Computed values

crystal	space group	case	method	remark	result
Sr2CuZn	R3m, No. 160	-	MACE-MPA-0 (machine-learned potential)	-	min. optical phonon freq. at Γ (imag. as negative) 69.57 1/cm
Ba2NiLi	R3m, No. 160	-	r2SCAN+rVV10	-	cell volume per atom 36.2 Å³/atom
NbV2Zn3	C2/m, No. 12	-	r²SCAN	without LO-TO splitting	maximum zone-center phonon frequency (no LO-TO splitting) 280 1/cm
Au2B	Pnnm, No. 58	-	HISS	-	calculated E_g 0.00 eV
Ni3S	Cmcm	+3% biaxial strain in the (001) plane	r²SCAN	-	longest Ni bond length in the first coordination shell 2.221 Å; strain perpendicular to the (001) plane -5.926 %
Sr4GeTeI2	P2/m	-	PBE0	-	cell volume per atom 39.1 Å³/atom
Mg2AlSn	I4/mmm, No. 139	-	GGA-PBEsol	-	cell volume per atom 20.9 Å³/atom
K2CdPbO4	P2/m, No. 10	-	SevenNet-l3i5 (machine-learned potential)	-	min. optical phonon freq. at Γ (imag. as negative) 69.75 1/cm